r²SCAN run on PrAg2Si2 [I4/mmm] finished: λ⟨ω²⟩ = 139.1 meV², Allen-Dynes logarithmic average frequency ω_ln (r2SCAN, any SOC correction included) = 18.0 meV
r²SCAN run on SrPd3Zn2 [P6/mmm] finished: calculated bandgap energy = 0.00 eV
r2SCAN+U+rVV10 run on Co10Ge3O16 [R-3m] finished: theoretical density = 5.99 g/cc, formation energy with respect to competing phases = -8 meV/atom
r²SCAN run on KNbO2(SeO4)·H2O [P21/c], (12-2) surface (remark: perhaps lowered by a distortion) finished: surface energy per unit area = 0.37 J/m²
Boltzmann equation in r2SCAN run on Mg3NF3 [Pm-3m] finished: relative coherence contribution to the lattice thermal conductivity at 300 K (BTE, r2SCAN) = 3.26 %, max-to-min anisotropy ratio of the phonon thermal conductivity at 300 K from r²SCAN BTE calculations = 1.00, smallest principal value of the lattice thermal conductivity tensor at 300 K from the Boltzmann transport equation with r²SCAN = 19.35 W/m·K, mean ratio of phonon line width to phonon frequency at 300 K (DFT-BTE, r2SCAN) = 1.61 %, κ_l,avg (300 K, phonon BTE, r2SCAN) = 19.35 W/m·K, isotropically averaged lattice contribution to the thermal conductivity for a crystallite size of 20 nm at 300 K (DFT, r2SCAN) = 7.71 W/m·K
r2SCAN+rVV10 run on CuAlSnS4 [P4_122] finished: theoretical density = 4.27 g/cc, formation energy with respect to competing phases = -20 meV/atom, atomisation energy per atom = 4.18 eV atom⁻¹; vs observed: CuAlSnS4 (α, cubic): density = 4.171 g/cm³ (calculated from X-ray cell)
r2SCAN, from the optical spectrum run on NiCr2Te4 [Fd-3m] finished: free-carrier plasma frequency ω_p = 2.75 eV
r²SCAN run on (101)-oriented Ti4Ni4Si7 surface [I4/mmm], no spin finished: surface energy per unit area = 1.98 J/m²
HSE run on ScIn3S6 [R3] finished: calculated smallest valence-to-conduction band separation at the same k-point = 2.49 eV, theoretical density = 4.41 g/cc, formation energy with respect to competing phases = 47 meV/atom
r²SCAN run on Sr2Si3 [Cmcm], (131) surface finished: surface energy per unit area = 0.53 J/m²
HSE run on InAlO2 [R-3m] finished: theoretical density = 6.19 g/cc, formation energy with respect to competing phases = 89 meV/atom
r2SCAN+rVV10 run on K4GeSe4 [Pnma] finished: B_0 = 18 GPa